The reaction AcOH → OAc* + H* (by O-H scission; AcOH = acetic acid) on bare (110) face of tungsten (10 Pa gas pressure, 1.13 nm² cell) was studied in transition-state theory on optB88-vdW//r2SCAN+rVV10 (remark: r2SCAN+rVV10 missed its lab check on sticking probabilities; the adsorbed molecule has a nearly broken bond; with estimated vibrations), where its Arrhenius activation energy of the reaction from the adsorbed state at 250 °C equals 0.75 eV and its log10 k_fwd (k_fwd in s⁻¹, adsorbed reactant) at 250 °C equals 7.9. The reaction O-H* + MoCp2H2 → O-MoH(C5H5)2* + H2 (MoCp2H2 = bis(cyclopentadienyl)dihydridomolybdenum) on non-crystalline SiO2 with 4.1 surface OH groups per square nanometer (10 Pa gas pressure, 1.45 nm² cell) was studied in transition-state theory on HSE06-D3(BJ)//r2SCAN+rVV10 (remark: r2SCAN+rVV10 missed its lab check on sticking probabilities; a higher saddle may lie on the way; one patch of a glass that a learned potential made; the adsorbed and transition states count from slightly different forms of the surface; the reference surface relaxed to a lower form; the slab has a lower form; the surface rearranged as it relaxed), where its Arrhenius activation energy of the reaction from the adsorbed state at 250 °C equals 1.55 eV and its log10 k_fwd (k_fwd in s⁻¹, adsorbed reactant) at 250 °C equals -1.9. The reaction N-H* + HfI4 → N-HfI3* + HI at a full inhibitor layer of acetic acid (bound by AcOH + NH2* → C2H3O2* + NH3; 4.3 per nm²), less one molecule per cell, on amorphous Si3N4 surface with 4.3 NH2 nm⁻² and 4.3 NH nm⁻² (10 Pa gas pressure, 1.16 nm² cell) was studied in transition-state theory on r2SCAN+rVV10 (remark: not checked against measurements; its edge-sharing tetrahedra may be unusually reactive; one patch of a glass that a learned potential made; the slab has a lower form; with estimated vibrations), where its Arrhenius activation energy of the reaction from the adsorbed state at 250 °C equals 1.69 eV, its log₁₀ of the Arrhenius prefactor for the surface reaction starting from the adsorbed state, in s⁻¹, at 250 °C equals 13.1, its log10 k_fwd (k_fwd in s⁻¹, adsorbed reactant) at 250 °C equals -3.2 and its log10 of the reactive uptake coefficient at 250 °C equals -3.8. The reaction RuO4 → RuO3* + O* at a full inhibitor layer of butylamine (bound by BuNH2 → C4H10N* + ½ H2; 6.1 per nm²), less one molecule per cell, on bare Cu(111) (1.48 nm² cell, gas at 10 Pa) was studied in transition-state theory on optB88-vdW//r2SCAN+rVV10 (remark: not checked against measurements; from a constrained structure, not a true saddle; with estimated vibrations), where its Arrhenius activation energy of the reaction from the adsorbed state at 250 °C equals 0.80 eV, its log10 k_fwd (k_fwd in s⁻¹, adsorbed reactant) at 250 °C equals 5.5, its common logarithm of the rate coefficient for the reverse process (per second) at 250 °C equals 12.5 and its log10 of the forward rate per site in s⁻¹ at 250 °C, ignoring the reverse reaction equals 4.2. Within transition-state theory on ωB97M-V//r2SCAN+rVV10, the reaction O-H* + SiMe3(NMe2) → O-SiMe3* + HNMe2 (SiMe3(NMe2) = (dimethylamino)trimethylsilane) on non-crystalline HfO2 with 6.7 surface OH groups per square nanometer (10 Pa gas pressure, 1.19 nm² cell) (remark: r2SCAN+rVV10 missed its lab check on sticking probabilities; one patch of a glass that a learned potential made) is found to have an Arrhenius activation energy of the reaction from the adsorbed state at 250 °C of 1.00 eV, a log10 k_fwd (k_fwd in s⁻¹, adsorbed reactant) at 250 °C of 2.2, a common logarithm of the rate coefficient for the reverse process (per second) at 250 °C of 2.9 and a log10 of the reactive uptake coefficient at 250 °C of -5.8. Within transition-state theory on optB88-vdW//r2SCAN+rVV10, the reaction O-H* + Ru(tmm)(CO)3 → O-Ru(CO)3(tmm·H)* (Ru(tmm)(CO)3 = tricarbonyl(trimethylenemethane)ruthenium) at a full inhibitor layer of acetylacetone (enol) (bound by Hacac + OH* → C5H7O2* + H2O; 2.0 per nm²), less one molecule per cell, on non-crystalline TiO2 with 4.1 surface OH groups per square nanometer (10 Pa gas pressure, 1.46 nm² cell) (remark: not checked against measurements; one patch of a glass that a learned potential made; with estimated vibrations) is found to have an Arrhenius activation energy of the reaction from the adsorbed state at 250 °C of 1.01 eV, a log10 k_fwd (k_fwd in s⁻¹, adsorbed reactant) at 250 °C of 3.0, a common logarithm of the rate coefficient for the reverse process (per second) at 250 °C of 5.6 and a log10 of the forward rate per site in s⁻¹ at 250 °C, ignoring the reverse reaction of -2.2. The reaction Ru(EtCp)(NC4H4) → C11H12NRu* + H* (by C-H scission; Ru(EtCp)(NC4H4) = (ethylcyclopentadienyl)(pyrrolyl)ruthenium) on bare (0001) face of ruthenium (10 Pa gas pressure, 1.01 nm² cell) was studied in transition-state theory on r2SCAN+rVV10 (remark: this method missed its lab check on sticking probabilities; crowded by its periodic images; the adsorbed molecule has a nearly broken bond; with estimated vibrations), where its Arrhenius activation energy of the reaction from the adsorbed state at 250 °C equals 0.77 eV, its log₁₀ of the Arrhenius prefactor for the surface reaction starting from the adsorbed state, in s⁻¹, at 250 °C equals 13.3 and its log10 k_fwd (k_fwd in s⁻¹, adsorbed reactant) at 250 °C equals 5.9. Within transition-state theory on optB88-vdW//r2SCAN+rVV10, the reaction [C5H7O2]* + Mo(PhEt)2 → [C5H7O2]Mo(PhEt)* + PhEt (Mo(PhEt)2 = bis(ethylbenzene)molybdenum) at a full inhibitor layer of acetylacetone (enol) (bound by Hacac → C5H7O2* + ½ H2; 3.3 per nm²) on bare (110) face of molybdenum (10 Pa gas pressure, 1.54 nm² cell) (remark: not checked against measurements; from a constrained structure, not a true saddle; the true top may be higher; with estimated vibrations) is found to have an Arrhenius activation energy of the reaction from the adsorbed state at 250 °C of 1.34 eV, a log10 k_fwd (k_fwd in s⁻¹, adsorbed reactant) at 250 °C of -0.4 and a log10 of the reactive uptake coefficient at 250 °C of -15.9. The reaction Mo(cht)(CO)2* + H2 → Mo(cht)(CO)2(H2) (which leaves the surface) on amorphous Al2O3 with 7.2 OH per nm², carrying the product of Mo(cht)(CO)3 → Mo(cht)(CO)2* + CO (10 Pa gas pressure, 1.11 nm² cell) was studied in transition-state theory on HSE06-D3(BJ)//r2SCAN+rVV10 (remark: not checked against measurements; one patch of a glass that a learned potential made; the slab has a lower form), where its Arrhenius activation energy of the reaction from the adsorbed state at 250 °C equals 0.86 eV, its log10 k_fwd (k_fwd in s⁻¹, adsorbed reactant) at 250 °C equals 3.6, its common logarithm of the rate coefficient for the reverse process (per second) at 250 °C equals 9.2, its activation energy from the local Arrhenius slope for gaseous product desorption at 250 °C equals 0.95 eV, its decadic logarithm of the rate constant for release of the gaseous product from the surface in s⁻¹ at 250 °C equals 9.4 and its log10 of the reactive uptake coefficient at 250 °C equals -9.4. Within transition-state theory on rev-vdW-DF2//r2SCAN+rVV10, the reaction [C4H9S]* + MoOF4 → F* + [C4H9S]MoOF3* at a full inhibitor layer of butanethiol (bound by BuSH → C4H9S* + ½ H2; 5.6 per nm²) on bare TiN(100) (1.78 nm² cell, gas at 10 Pa) (remark: not checked against measurements; from a constrained structure, not a true saddle; its electronic state is in doubt; the adsorbed precursor is ionized, so this holds only at about one per cell; the reference layer relaxed to a lower form; the top may be a constrained point on the way into the layer; with estimated vibrations) is found to have an Arrhenius activation energy of the reaction from the adsorbed state at 400 °C of 1.53 eV, a log10 k_fwd (k_fwd in s⁻¹, adsorbed reactant) at 400 °C of 0.7 and a log10 of the forward rate per site in s⁻¹ at 400 °C, ignoring the reverse reaction of -7.8.